Relaxed structures from a DFT study of Sn at the coincidence interface of Cu(111) with two sheets of 2H-MoS2

They can include metastable forms and reference structures, such as a clean host or a free molecule. Learned potentials proposed many of the starting structures, and made any amorphous part.

A periodic cell (Cu113Mo24S48Sn), relaxed in r2SCAN+rVV10 with the first 31 atoms held:
186
Lattice="-10.0695 4.3602 0 1.2587 -10.9005 0 0 0 24.2559" pbc="T T T"
Cu -2.632 -4.004 0.628
Cu -3.869 -6.248 0.667
Cu -1.297 -6.196 0.668
Cu -5.198 -4.065 0.668
Cu -0.071 -3.953 0.667
Cu -3.957 -1.812 0.667
Cu -1.402 -1.752 0.668
Cu 1.121 -10.512 0.813
Cu -2.593 -8.385 0.753
Cu -0.075 -8.361 0.813
Cu -6.429 -6.229 0.761
Cu -7.684 -4.04 0.813
Cu -8.876 -1.82 0.761
Cu -6.446 -1.847 0.753
Cu -7.65 0.378 0.776
Cu -5.177 0.36 0.776
Cu -2.661 0.397 0.761
Cu -6.398 2.511 0.776
Cu -8.927 2.58 0.753
S -2.632 -4.004 22.599
S -2.005 -9.454 22.706
S -7.037 -7.277 22.706
S -3.888 -6.867 22.655
S -0.783 -6.52 22.654
S -8.926 -4.731 22.714
S -5.735 -4.347 22.654
S -7.665 -1.823 22.706
S -4.483 -1.485 22.655
S -1.378 -1.145 22.654
S -9.595 0.699 22.655
S -6.408 1.083 22.722
Cu -2.603 -6.898 2.732
Cu -3.879 -4.742 2.692
Cu -1.363 -4.721 2.693
Cu -5.149 -2.583 2.737
Cu -2.644 -2.556 2.699
Cu -0.139 -2.539 2.729
Cu -1.365 -9.083 2.807
Cu -7.68 -6.91 2.8
Cu -5.132 -6.911 2.757
Cu -0.099 -6.899 2.788
Cu -6.398 -4.756 2.78
Cu -8.927 -4.736 2.847
Cu -7.664 -2.573 2.806
Cu -8.932 -0.366 2.759
Cu -6.409 -0.393 2.78
Cu -3.896 -0.387 2.766
Cu -1.398 -0.37 2.781
Cu -7.677 1.816 2.776
Cu -5.133 1.811 2.78
Cu -0.132 -9.83 4.842
Cu -3.874 -7.629 4.794
Cu -1.373 -7.625 4.827
Cu -7.659 -5.475 4.837
Cu -5.123 -5.463 4.802
Cu -0.118 -5.454 4.817
Cu -2.615 -5.447 4.785
Cu -8.926 -3.289 4.85
Cu -6.391 -3.308 4.822
Cu -3.877 -3.299 4.8
Cu -1.38 -3.288 4.793
Cu -7.668 -1.123 4.805
Cu -5.142 -1.128 4.808
Cu -2.639 -1.122 4.819
Cu -0.133 -1.114 4.809
Cu -8.94 1.071 4.789
Cu -6.406 1.068 4.79
Cu -3.891 1.073 4.819
Cu -7.661 3.256 4.8
Cu 1.112 -10.558 6.847
Cu -6.388 -6.198 6.842
Cu -6.393 -1.874 6.85
Cu -7.67 0.313 6.804
Cu -5.151 0.331 6.837
Cu -8.943 2.514 6.818
Cu -6.395 2.523 6.809
Cu -2.63 -8.353 6.861
Cu -0.129 -8.366 6.882
Cu -3.848 -6.171 6.856
Cu -1.364 -6.17 6.903
Cu -7.657 -4.041 6.878
Cu -5.122 -4.032 6.896
Cu -2.615 -4.007 6.92
Cu -0.118 -4.012 6.882
Cu -3.887 -1.858 6.895
Cu -8.921 -1.848 6.872
Cu -1.387 -1.844 6.891
Cu -2.656 0.34 6.881
Cu -7.706 -6.917 8.806
Cu -5.072 -6.915 8.829
Cu -6.408 -0.438 8.836
Cu -7.668 1.741 8.774
Cu -1.393 -9.097 8.909
Cu -0.11 -6.913 8.945
Cu -6.375 -4.775 8.932
Cu -8.947 -4.749 8.892
Cu -7.652 -2.603 8.898
Cu -0.129 -2.56 8.937
Cu -8.926 -0.407 8.892
Cu -3.921 -0.415 8.925
Cu -1.417 -0.391 8.928
Cu -5.137 1.785 8.852
Cu -2.597 -6.915 8.974
Cu -3.843 -4.748 9.006
Cu -1.348 -4.727 9.027
Cu -5.143 -2.606 8.969
Cu -2.636 -2.567 9.024
Cu -6.381 0.97 10.808
Cu -0.132 -9.824 10.912
Cu -7.714 -5.444 10.898
Cu -8.911 -3.301 10.921
Cu -7.664 -1.135 10.879
Cu -8.938 1.01 10.909
Cu -3.897 1.03 10.897
Sn -7.648 3.223 10.925
Cu -3.786 -7.739 10.995
Cu -1.308 -7.692 11.008
Cu -5.094 -5.467 11.028
Cu -6.452 -3.326 10.994
Cu -5.21 -1.14 10.972
Cu -2.693 -1.082 11.045
Cu -0.186 -1.068 10.964
Cu -2.576 -5.512 11.096
Cu -0.056 -5.48 11.05
Cu -3.925 -3.296 11.094
Cu -1.371 -3.258 11.095
S -3.695 -8.668 13.343
S -0.57 -8.327 13.316
S -8.727 -6.552 13.343
S -7.444 -3.609 13.322
S -6.188 -0.72 13.325
S -3.041 -0.386 13.341
S -5.549 -6.105 13.414
S -2.449 -5.771 13.401
S -4.29 -3.262 13.396
S -1.189 -2.925 13.4
S -9.401 -1.072 13.358
S -8.13 1.799 13.421
Mo -2.013 -9.435 14.909
Mo -7.049 -7.244 14.947
Mo -0.764 -6.531 14.948
Mo -8.939 -4.708 14.905
Mo -7.683 -1.801 14.911
Mo -4.524 -1.439 14.938
Mo -1.378 -1.082 14.949
Mo -6.41 1.101 14.922
Mo -3.897 -6.878 14.967
Mo -5.789 -4.321 14.968
Mo -2.644 -3.981 14.994
Mo -9.585 0.724 14.978
S -3.683 -8.722 16.486
S -0.544 -8.364 16.471
S -8.725 -6.506 16.486
S -5.587 -6.152 16.518
S -2.426 -5.813 16.533
S -7.498 -3.607 16.479
S -4.332 -3.232 16.53
S -1.171 -2.879 16.537
S -9.35 -1.102 16.503
S -6.217 -0.713 16.476
S -3.06 -0.337 16.485
S -8.083 1.83 16.503
S -3.911 -6.929 19.524
S -0.731 -6.566 19.526
S -5.801 -4.37 19.526
S -2.633 -4.004 19.478
S -4.525 -1.433 19.524
S -1.365 -1.077 19.526
S -9.53 0.71 19.523
S -2.007 -9.441 19.554
S -7.048 -7.284 19.555
S -8.926 -4.731 19.567
S -7.653 -1.828 19.554
S -6.408 1.082 19.56
Mo -2.429 -5.817 21.045
Mo -4.304 -3.273 21.045
Mo -1.164 -2.923 21.044
Mo -3.687 -8.723 21.11
Mo -0.538 -8.363 21.116
Mo -8.717 -6.553 21.117
Mo -5.572 -6.181 21.089
Mo -7.453 -3.638 21.116
Mo -9.345 -1.102 21.088
Mo -6.192 -0.732 21.111
Mo -3.047 -0.369 21.088
Mo -8.088 1.801 21.11

A periodic cell (Cu113Mo24S48Sn), relaxed in r2SCAN+rVV10 with the first 31 atoms held:
186
Lattice="-10.0695 4.3602 0 1.2587 -10.9005 0 0 0 24.2559" pbc="T T T"
Cu -2.632 -4.004 0.628
Cu -3.869 -6.248 0.667
Cu -1.297 -6.196 0.668
Cu -5.198 -4.065 0.668
Cu -0.071 -3.953 0.667
Cu -3.957 -1.812 0.667
Cu -1.402 -1.752 0.668
Cu 1.121 -10.512 0.813
Cu -2.593 -8.385 0.753
Cu -0.075 -8.361 0.813
Cu -6.429 -6.229 0.761
Cu -7.684 -4.04 0.813
Cu -8.876 -1.82 0.761
Cu -6.446 -1.847 0.753
Cu -7.65 0.378 0.776
Cu -5.177 0.36 0.776
Cu -2.661 0.397 0.761
Cu -6.398 2.511 0.776
Cu -8.927 2.58 0.753
S -2.632 -4.004 22.599
S -2.005 -9.454 22.706
S -7.037 -7.277 22.706
S -3.888 -6.867 22.655
S -0.783 -6.52 22.654
S -8.926 -4.731 22.714
S -5.735 -4.347 22.654
S -7.665 -1.823 22.706
S -4.483 -1.485 22.655
S -1.378 -1.145 22.654
S -9.595 0.699 22.655
S -6.408 1.083 22.722
Cu -2.605 -6.899 2.726
Cu -3.882 -4.745 2.69
Cu -1.366 -4.718 2.693
Cu -5.151 -2.589 2.734
Cu -2.645 -2.556 2.699
Cu -0.14 -2.538 2.737
Cu -1.363 -9.086 2.804
Cu -7.685 -6.908 2.804
Cu -5.137 -6.912 2.756
Cu -0.099 -6.894 2.781
Cu -6.404 -4.755 2.781
Cu -8.931 -4.73 2.849
Cu -7.665 -2.569 2.81
Cu -8.93 -0.36 2.761
Cu -6.409 -0.393 2.779
Cu -3.895 -0.392 2.76
Cu -1.397 -0.369 2.787
Cu -7.679 1.817 2.779
Cu -5.133 1.81 2.775
Cu -3.879 -7.633 4.785
Cu -1.371 -7.625 4.809
Cu -7.675 -5.466 4.84
Cu -5.136 -5.467 4.801
Cu -2.623 -5.452 4.779
Cu -0.115 -5.444 4.805
Cu -6.398 -3.308 4.825
Cu -3.882 -3.309 4.795
Cu -1.385 -3.291 4.802
Cu -7.666 -1.109 4.815
Cu -5.142 -1.14 4.795
Cu -2.641 -1.128 4.82
Cu -0.136 -1.112 4.826
Cu -8.941 1.08 4.805
Cu -6.407 1.068 4.787
Cu -3.889 1.062 4.801
Cu -7.671 3.26 4.802
Cu -0.129 -9.828 4.852
Cu -8.93 -3.272 4.853
Cu -2.624 -8.371 6.818
Cu -6.428 -6.19 6.841
Cu -3.876 -6.183 6.844
Cu -7.666 0.34 6.83
Cu -5.146 0.308 6.807
Cu -6.414 2.524 6.8
Cu 1.111 -10.56 6.881
Cu -0.124 -8.354 6.88
Cu -1.35 -6.161 6.855
Cu -7.672 -4.023 6.885
Cu -5.139 -4.041 6.899
Cu -2.629 -4.028 6.921
Cu -0.121 -4 6.896
Cu -6.395 -1.87 6.851
Cu -3.889 -1.881 6.882
Cu -1.394 -1.852 6.907
Cu -8.916 -1.816 6.881
Cu -2.651 0.33 6.876
Cu -8.948 2.528 6.851
Cu -5.178 -6.912 8.807
Cu -2.566 -6.896 8.838
Cu -6.409 -0.428 8.838
Cu -5.149 1.748 8.774
Cu -7.684 1.79 8.833
Cu -1.377 -9.104 8.887
Cu -7.703 -6.925 8.886
Cu -0.094 -6.888 8.938
Cu -6.413 -4.764 8.943
Cu -8.949 -4.743 8.908
Cu -7.658 -2.576 8.902
Cu -3.916 -0.451 8.895
Cu -8.917 -0.356 8.925
Cu -1.418 -0.406 8.947
Cu -3.88 -4.771 9.017
Cu -1.349 -4.726 9.018
Cu -5.155 -2.614 8.969
Cu -2.647 -2.596 9.023
Cu -0.126 -2.551 8.974
Cu -6.436 0.999 10.801
Cu -3.881 0.973 10.849
Cu -0.12 -9.841 10.917
Cu -7.703 -5.493 10.921
Cu -8.899 -3.301 10.921
Cu -7.665 -1.112 10.893
Cu -7.72 3.232 10.855
Sn -3.859 -7.673 10.951
Cu -1.258 -7.686 10.992
Cu -6.469 -3.322 11.003
Cu -5.221 -1.138 10.967
Cu -2.682 -1.102 11.04
Cu -0.129 -1.068 10.991
Cu -8.894 1.11 10.975
Cu -5.223 -5.477 11.05
Cu -2.54 -5.439 11.103
Cu -0.031 -5.446 11.05
Cu -3.944 -3.305 11.097
Cu -1.352 -3.238 11.096
S -0.562 -8.328 13.333
S -8.71 -6.549 13.314
S -7.427 -3.606 13.318
S -9.385 -1.077 13.35
S -6.169 -0.718 13.336
S -8.098 1.816 13.339
S -5.544 -6.117 13.389
S -2.432 -5.765 13.426
S -4.274 -3.257 13.4
S -1.18 -2.921 13.391
S -3.031 -0.376 13.355
S -3.671 -8.706 13.482
Mo -7.033 -7.249 14.921
Mo -8.922 -4.705 14.901
Mo -7.665 -1.802 14.911
Mo -1.361 -1.081 14.942
Mo -9.557 0.738 14.943
Mo -6.421 1.09 14.947
Mo -1.976 -9.446 14.961
Mo -3.89 -6.869 14.992
Mo -0.746 -6.528 14.958
Mo -5.776 -4.329 14.958
Mo -2.627 -3.977 15
Mo -4.508 -1.438 14.95
S -3.678 -8.725 16.522
S -0.505 -8.354 16.494
S -8.702 -6.509 16.47
S -5.592 -6.152 16.514
S -2.407 -5.804 16.547
S -7.478 -3.609 16.474
S -4.321 -3.239 16.531
S -1.138 -2.879 16.523
S -9.329 -1.081 16.491
S -6.209 -0.724 16.49
S -3.031 -0.358 16.509
S -8.089 1.841 16.491
S -3.912 -6.928 19.525
S -0.73 -6.566 19.526
S -5.801 -4.371 19.526
S -2.632 -4.004 19.478
S -4.525 -1.433 19.524
S -1.364 -1.077 19.526
S -9.529 0.71 19.524
S -2.006 -9.441 19.554
S -7.048 -7.285 19.554
S -8.925 -4.731 19.568
S -7.653 -1.828 19.554
S -6.409 1.082 19.561
Mo -2.428 -5.816 21.045
Mo -4.303 -3.273 21.045
Mo -1.164 -2.923 21.045
Mo -3.686 -8.724 21.11
Mo -0.539 -8.362 21.116
Mo -8.715 -6.553 21.116
Mo -5.574 -6.182 21.089
Mo -7.452 -3.638 21.116
Mo -9.345 -1.103 21.089
Mo -6.192 -0.732 21.111
Mo -3.047 -0.368 21.089
Mo -8.087 1.802 21.11

A periodic cell (Cu113Mo24S48Sn), relaxed in r2SCAN+rVV10 with the first 31 atoms held:
186
Lattice="-10.0695 4.3602 0 1.2587 -10.9005 0 0 0 24.2559" pbc="T T T"
Cu -2.632 -4.004 0.628
Cu -3.869 -6.248 0.667
Cu -1.297 -6.196 0.668
Cu -5.198 -4.065 0.668
Cu -0.071 -3.953 0.667
Cu -3.957 -1.812 0.667
Cu -1.402 -1.752 0.668
Cu 1.121 -10.512 0.813
Cu -2.593 -8.385 0.753
Cu -0.075 -8.361 0.813
Cu -6.429 -6.229 0.761
Cu -7.684 -4.04 0.813
Cu -8.876 -1.82 0.761
Cu -6.446 -1.847 0.753
Cu -7.65 0.378 0.776
Cu -5.177 0.36 0.776
Cu -2.661 0.397 0.761
Cu -6.398 2.511 0.776
Cu -8.927 2.58 0.753
S -2.632 -4.004 22.599
S -2.005 -9.454 22.706
S -7.037 -7.277 22.706
S -3.888 -6.867 22.655
S -0.783 -6.52 22.654
S -8.926 -4.731 22.714
S -5.735 -4.347 22.654
S -7.665 -1.823 22.706
S -4.483 -1.485 22.655
S -1.378 -1.145 22.654
S -9.595 0.699 22.655
S -6.408 1.083 22.722
Cu -2.604 -6.895 2.732
Cu -3.883 -4.743 2.699
Cu -1.369 -4.72 2.698
Cu -5.149 -2.586 2.732
Cu -2.647 -2.554 2.699
Cu -0.146 -2.536 2.73
Cu -1.362 -9.08 2.804
Cu -7.684 -6.907 2.803
Cu -5.135 -6.91 2.76
Cu -0.096 -6.894 2.782
Cu -6.401 -4.758 2.782
Cu -7.663 -2.569 2.804
Cu -8.935 -0.361 2.759
Cu -6.411 -0.389 2.775
Cu -3.898 -0.386 2.76
Cu -1.401 -0.365 2.781
Cu -7.681 1.819 2.775
Cu -5.134 1.815 2.776
Cu -8.926 -4.732 2.854
Cu -3.874 -7.626 4.792
Cu -1.362 -7.617 4.813
Cu -5.133 -5.469 4.817
Cu -2.625 -5.45 4.8
Cu -0.122 -5.446 4.815
Cu -6.394 -3.311 4.812
Cu -3.885 -3.299 4.801
Cu -1.392 -3.285 4.798
Cu -7.672 -1.108 4.8
Cu -5.146 -1.129 4.79
Cu -2.647 -1.118 4.816
Cu -0.147 -1.106 4.811
Cu -8.952 1.083 4.788
Cu -6.411 1.077 4.784
Cu -3.889 1.076 4.802
Cu -7.671 3.261 4.801
Cu -0.129 -9.822 4.851
Cu -7.664 -5.476 4.851
Cu -8.92 -3.275 4.851
Cu -2.606 -8.341 6.823
Cu -6.401 -1.877 6.82
Cu -7.686 0.346 6.798
Cu -5.147 0.334 6.8
Cu -8.973 2.537 6.819
Cu -6.405 2.541 6.801
Cu 1.11 -10.559 6.878
Cu -0.107 -8.347 6.88
Cu -6.406 -6.211 6.876
Cu -3.872 -6.186 6.888
Cu -1.365 -6.161 6.9
Cu -7.654 -4.038 6.88
Cu -5.134 -4.042 6.9
Cu -2.639 -4.013 6.933
Cu -0.139 -3.996 6.884
Cu -3.903 -1.858 6.886
Cu -8.918 -1.82 6.875
Cu -1.414 -1.838 6.896
Cu -2.655 0.349 6.875
Cu -6.421 -0.441 8.765
Cu -7.717 1.826 8.764
Cu -5.106 1.818 8.767
Cu -1.36 -9.075 8.887
Cu -7.708 -6.925 8.885
Cu -5.12 -6.933 8.904
Cu -0.095 -6.882 8.948
Cu -8.931 -4.747 8.904
Cu -7.657 -2.599 8.884
Cu -0.165 -2.536 8.945
Cu -8.943 -0.353 8.898
Cu -3.923 -0.411 8.901
Cu -1.431 -0.386 8.946
Cu -2.59 -6.905 8.953
Cu -6.389 -4.79 8.951
Cu -3.877 -4.771 9.033
Cu -1.369 -4.716 9.03
Cu -5.162 -2.619 8.951
Cu -2.671 -2.57 9.03
Cu -0.116 -9.816 10.92
Cu -3.807 -7.644 10.949
Cu -7.695 -5.485 10.924
Cu -8.917 -3.31 10.921
Cu -7.707 -1.17 10.855
Cu -5.191 -1.2 10.944
Cu -8.989 1.134 10.934
Sn -6.415 1.063 10.883
Cu -3.834 1.065 10.859
Cu -7.705 3.297 10.859
Cu -1.308 -7.67 10.992
Cu -6.465 -3.349 10.994
Cu -0.143 -1.049 10.984
Cu -5.163 -5.537 11.056
Cu -2.589 -5.495 11.101
Cu -0.066 -5.449 11.051
Cu -3.94 -3.326 11.101
Cu -1.386 -3.24 11.099
Cu -2.688 -1.078 11.051
S -0.555 -8.348 13.324
S -8.712 -6.571 13.323
S -7.429 -3.625 13.325
S -3.667 -8.684 13.393
S -5.543 -6.149 13.362
S -2.436 -5.79 13.402
S -4.274 -3.277 13.402
S -1.178 -2.942 13.399
S -9.38 -1.093 13.359
S -6.165 -0.762 13.396
S -3.033 -0.404 13.359
S -8.122 1.803 13.394
Mo -1.99 -9.456 14.932
Mo -7.035 -7.261 14.933
Mo -0.749 -6.549 14.95
Mo -8.922 -4.728 14.903
Mo -7.672 -1.828 14.933
Mo -1.363 -1.1 14.948
Mo -6.404 1.085 14.939
Mo -3.889 -6.892 14.969
Mo -5.774 -4.356 14.952
Mo -2.629 -4.002 14.997
Mo -4.501 -1.465 14.969
Mo -9.565 0.712 14.967
S -3.671 -8.734 16.5
S -0.518 -8.378 16.48
S -8.706 -6.525 16.48
S -5.581 -6.174 16.507
S -2.413 -5.832 16.535
S -7.475 -3.641 16.481
S -4.321 -3.272 16.535
S -1.151 -2.899 16.533
S -9.341 -1.111 16.506
S -6.205 -0.732 16.5
S -3.033 -0.359 16.505
S -8.079 1.822 16.499
S -3.912 -6.929 19.524
S -0.73 -6.567 19.526
S -5.801 -4.371 19.527
S -2.632 -4.005 19.478
S -4.524 -1.434 19.524
S -1.365 -1.077 19.527
S -9.529 0.709 19.523
S -2.006 -9.441 19.554
S -7.048 -7.285 19.554
S -8.925 -4.732 19.568
S -7.653 -1.829 19.554
S -6.408 1.082 19.562
Mo -2.43 -5.818 21.045
Mo -4.303 -3.273 21.045
Mo -1.163 -2.924 21.045
Mo -3.685 -8.723 21.11
Mo -0.539 -8.363 21.116
Mo -8.715 -6.554 21.117
Mo -5.573 -6.183 21.089
Mo -7.453 -3.638 21.116
Mo -9.345 -1.103 21.088
Mo -6.191 -0.733 21.11
Mo -3.048 -0.369 21.089
Mo -8.089 1.801 21.11

A periodic cell (Cu113Mo24S48Sn), relaxed in r2SCAN+rVV10 with the first 31 atoms held:
186
Lattice="-10.0695 4.3602 0 1.2587 -10.9005 0 0 0 24.2559" pbc="T T T"
Cu -2.632 -4.004 0.628
Cu -3.869 -6.248 0.667
Cu -1.297 -6.196 0.668
Cu -5.198 -4.065 0.668
Cu -0.071 -3.953 0.667
Cu -3.957 -1.812 0.667
Cu -1.402 -1.752 0.668
Cu 1.121 -10.512 0.813
Cu -2.593 -8.385 0.753
Cu -0.075 -8.361 0.813
Cu -6.429 -6.229 0.761
Cu -7.684 -4.04 0.813
Cu -8.876 -1.82 0.761
Cu -6.446 -1.847 0.753
Cu -7.65 0.378 0.776
Cu -5.177 0.36 0.776
Cu -2.661 0.397 0.761
Cu -6.398 2.511 0.776
Cu -8.927 2.58 0.753
S -2.632 -4.004 22.599
S -2.005 -9.454 22.706
S -7.037 -7.277 22.706
S -3.888 -6.867 22.655
S -0.783 -6.52 22.654
S -8.926 -4.731 22.714
S -5.735 -4.347 22.654
S -7.665 -1.823 22.706
S -4.483 -1.485 22.655
S -1.378 -1.145 22.654
S -9.595 0.699 22.655
S -6.408 1.083 22.722
Cu -2.612 -6.893 2.737
Cu -3.889 -4.738 2.699
Cu -1.376 -4.715 2.698
Cu -5.157 -2.577 2.734
Cu -2.655 -2.547 2.697
Cu -0.153 -2.529 2.731
Cu -1.365 -9.073 2.806
Cu -7.688 -6.904 2.81
Cu -5.141 -6.908 2.766
Cu -0.104 -6.888 2.788
Cu -6.406 -4.753 2.783
Cu -7.67 -2.561 2.807
Cu -8.942 -0.355 2.76
Cu -6.417 -0.382 2.779
Cu -3.904 -0.379 2.764
Cu -1.405 -0.359 2.787
Cu -7.685 1.824 2.779
Cu -5.139 1.819 2.781
Cu -8.929 -4.725 2.855
Cu -3.887 -7.622 4.808
Cu -1.377 -7.607 4.825
Cu -5.144 -5.459 4.819
Cu -2.641 -5.437 4.799
Cu -0.137 -5.431 4.82
Cu -6.408 -3.301 4.813
Cu -3.902 -3.282 4.801
Cu -1.413 -3.269 4.795
Cu -7.688 -1.091 4.808
Cu -5.157 -1.112 4.801
Cu -2.658 -1.104 4.823
Cu -0.156 -1.095 4.824
Cu -8.973 1.102 4.789
Cu -6.42 1.09 4.794
Cu -3.887 1.093 4.806
Cu -7.68 3.267 4.819
Cu -0.13 -9.809 4.855
Cu -7.671 -5.464 4.855
Cu -8.934 -3.26 4.859
Cu -6.425 -1.881 6.812
Cu -7.739 0.396 6.791
Cu -5.125 0.384 6.798
Cu -6.422 2.56 6.842
Cu 1.11 -10.543 6.886
Cu -2.63 -8.33 6.859
Cu -0.132 -8.339 6.891
Cu -6.419 -6.188 6.884
Cu -3.894 -6.167 6.89
Cu -1.395 -6.147 6.897
Cu -7.682 -4.021 6.89
Cu -5.153 -4.02 6.904
Cu -2.663 -3.991 6.922
Cu -0.172 -3.974 6.886
Cu -8.955 -1.803 6.891
Cu -3.911 -1.837 6.904
Cu -1.421 -1.822 6.905
Cu -2.648 0.363 6.886
Cu -8.98 2.556 6.856
Cu -1.405 -9.075 8.917
Cu -7.708 -6.891 8.91
Cu -5.152 -6.891 8.924
Cu -0.156 -6.882 8.946
Cu -8.972 -4.738 8.919
Cu -7.729 -2.613 8.939
Sn -6.442 -0.369 8.909
Cu -9.038 -0.327 8.947
Cu -7.735 1.894 8.878
Cu -5.144 1.885 8.884
Cu -2.639 -6.883 8.96
Cu -6.418 -4.751 8.954
Cu -3.899 -4.743 9.02
Cu -1.416 -4.7 9.011
Cu -5.147 -2.623 9.01
Cu -2.664 -2.551 9.031
Cu -0.164 -2.515 8.976
Cu -3.859 -0.378 8.96
Cu -1.408 -0.372 8.96
Cu -0.175 -9.793 10.943
Cu -7.72 -5.451 10.93
Cu -8.981 -3.288 10.939
Cu -3.962 1.095 10.939
Cu -7.687 3.304 10.907
Cu -3.895 -7.654 10.969
Cu -1.382 -7.655 10.978
Cu -5.181 -5.503 11.04
Cu -0.119 -5.432 11.034
Cu -6.5 -3.317 11.028
Cu -7.768 -1.097 11.037
Cu -0.142 -1.02 11.009
Cu -8.928 1.167 10.992
Cu -6.462 1.166 10.992
Cu -2.622 -5.481 11.079
Cu -3.949 -3.297 11.101
Cu -1.377 -3.222 11.086
Cu -5.238 -1.11 11.117
Cu -2.707 -1.051 11.068
S -3.615 -8.777 13.28
S -0.488 -8.426 13.269
S -5.491 -6.209 13.312
S -7.364 -3.694 13.29
S -9.317 -1.159 13.3
S -6.099 -0.818 13.306
S -2.969 -0.48 13.335
S -8.051 1.727 13.282
S -9.921 4.258 13.287
S -2.38 -5.85 13.355
S -4.217 -3.341 13.378
S -1.13 -3.002 13.366
Mo -3.832 -6.971 14.9
Mo -0.692 -6.62 14.899
Mo -8.864 -4.796 14.865
Mo -5.717 -4.423 14.918
Mo -7.608 -1.891 14.88
Mo -4.448 -1.529 14.93
Mo -1.303 -1.169 14.921
Mo -9.5 0.648 14.904
Mo -6.346 1.018 14.863
Mo -3.195 1.377 14.876
Mo -8.234 3.564 14.87
Mo -2.572 -4.07 14.962
S -0.467 -8.445 16.431
S -8.635 -6.595 16.438
S -7.419 -3.7 16.441
S -9.284 -1.174 16.448
S -6.155 -0.785 16.443
S -8.014 1.751 16.43
S -4.88 2.096 16.43
S -5.519 -6.256 16.452
S -2.361 -5.914 16.482
S -4.265 -3.337 16.502
S -1.081 -2.975 16.493
S -2.981 -0.417 16.468
S -3.91 -6.931 19.522
S -0.728 -6.568 19.524
S -5.799 -4.374 19.524
S -2.63 -4.007 19.476
S -4.523 -1.436 19.522
S -1.363 -1.079 19.524
S -9.527 0.707 19.522
S -2.005 -9.443 19.552
S -7.046 -7.287 19.552
S -8.924 -4.734 19.565
S -7.651 -1.831 19.552
S -6.406 1.081 19.559
Mo -2.428 -5.819 21.044
Mo -4.302 -3.275 21.043
Mo -1.162 -2.924 21.044
Mo -3.685 -8.725 21.109
Mo -0.538 -8.364 21.115
Mo -8.714 -6.555 21.115
Mo -5.572 -6.184 21.088
Mo -7.451 -3.64 21.115
Mo -9.344 -1.104 21.088
Mo -6.19 -0.733 21.109
Mo -3.046 -0.37 21.087
Mo -8.086 1.8 21.109
